Simulation summary

With AM05, we obtain for a 2D sheet of HfSn2S6 an electron effective mass of 0.33 mₑ.
Calculations on Au substituting for Zn in MgZnGe2O6 (R3) (1 in 4) with DFT (PBEsol) yield a net spin magnetic moment per cell of 0.998 μB and a highest spin magnetic moment among all atomic sites of 0.496 μB.
With HSE06@PBE, we obtain for a (10-10) slab of hexagonal NaBaBi (P-62m) (film thickness 14.8 Å) an ionization energy of 3.01 eV.
Calculations on cubic Ni3RuAl4 (Im-3m) with PET-OMat-S (machine-learned potential) yield a transverse elastic wave velocity in the polycrystal of 3.517 km s⁻¹ and an elastic-constant Debye temperature TD of 504.6 K.
Calculations on trigonal Si3GeSn2 (P3m1) with MACE-MPA-0 (machine-learned potential) yield a bulk elastic modulus of 67 GPa.
With optB88-vdW, we obtain for a P dopant on a Se site (next to 3 Cu and 1 Zn) in rhombohedral CuZnSe2 (R3m) (12.5% P substitution) an electronic DOS in a window of about ±0.4 eV centered on the Fermi energy of 0.530 states/eV per atom.
With DFT (PBEsol), we obtain for Fe6Co2PtNi3 (Amm2) a formation energy per atom of -0.03 eV/atom.
Calculations on a neutral vacancy on the Zn sublattice in rhombohedral CaZnPI (R3m) (28 atoms per supercell) with r²SCAN+D4 (remark: doubtful) yield a net spin magnetic moment per cell of 0.210 μB and a highest spin magnetic moment among all atomic sites of 0.029 μB.
With DFT (PBE), we obtain for trigonal Si2SnC (P31m) a theoretical bandgap energy of 0.33 eV.
Calculations on rhombohedral InGaS3 (R3c) with r2SCAN meta-GGA (remark: doubtful) yield a static dielectric constant of 24.8.
Calculations on tetragonal Ge2SiC (P-4m2) with DFT (PBE) yield an electronic DOS in a window of about ±0.4 eV centered on the Fermi energy of 0.061 states/eV per atom.
With r2SCAN meta-GGA, we obtain for a (11-20) slab of trigonal Pb3C2Ge (P3m1) (film thickness 5.9 Å) a surface energy per unit area of -0.03 J m⁻².